First-principles data

## MgCrVO$_{4}$ (Imma)
HSE06 results
highest magnetic moment on any atom: 2.45 Bohr magnetons
J$_{s}$: 0.16 T
energy gain of the FM state over the most stable alternative spin configuration: -35 meV per magnetic atom

## NbVC (01-13) (P3m1)
r2SCAN results
surface energy σ: 2.77 J/m2

## DyMoO$_{4}$Br (100) (P-1)
r2SCAN results
surface energy σ: 0.37 J/m2

## SbP$_{3}$O$_{9}$ (Cc)
r2SCAN, of the electrons alone, at long wavelengths results
birefringence magnitude: 0.062
refractive index: 1.647

## Mg$_{2}$HgTe$_{3}$ (Cc)
HSE06 with spin-orbit coupling results
E$_{g}$ (HSE06+SOC): 1.74 eV

## SrMgF$_{4}$ (Cmc2$_{1}$)
r2SCAN+rVV10 results
total magnetic moment per atom: 0.00 Bohr magnetons per atom

## Hf6Sn2As (P-62m), gap: HSE06, wavelength: 365, period: 100, width: 30, height: 250
Meep, on r2SCAN results
wire-grid extinction ratio (ER) at λ = 365 nm: 48.6 dB
TM transmittance of the wire-grid polarizer at 365 nm: 53 %

## FeB-type HfSi
G0W0@r2SCAN results
G0W0 quasiparticle lifetime of electrons 2 eV above the Fermi level: 12.5 fs
electron λ$_{inel}$ (2 eV, G₀W₀): 6.8 nm
electron λ$_{inel}$ (5 eV, G₀W₀): 0.9 nm
G0W0 hole lifetime at 2 eV: 11.5 fs
G0W0 hole inelastic mean free path at 2 eV: 3.9 nm

## MnIrO$_{4}$ (Cmmm), temperature: 300
Boltzmann equation in r2SCAN results
r2SCAN average phonon linewidth-to-frequency ratio at room temperature: 0.9 %
relative coherence contribution to the lattice thermal conductivity at room temperature (r2SCAN): 0.40 %

## SbAs$_{3}$Se$_{6}$ (P2$_{1}$/m)
perturbation theory (r2SCAN) results
high-frequency dielectric constant ε$_{∞}$ used in the AMSET calculation: 15.6

## CaCu3Ge2 (P6/mmm)
r2SCAN results
volume: 16.3 Å³/atom

## IrF4 (Fdd2)
r2SCAN results
total magnetic moment per atom: 0.20 Bohr magnetons per atom

## Au$_{4}$Pb$_{3}$ (130) (Cmcm)
r2SCAN results
remark: perhaps lowered by a distortion
surface energy σ: 0.45 J/m2

## RbNb4HO5 (P4/mmm)
r2SCAN results
√⟨v_F²⟩: 4.55 10⁵ m/s

## W$_{6}$Mo (40-41) (R-3)
r2SCAN results
surface energy σ: 3.82 J/m2

## BaSi (Cmcm)
anisotropic Eliashberg theory in r2SCAN results
T$_{c}$ (anisotropic Eliashberg, r2SCAN, any SOC correction included): 0.0 K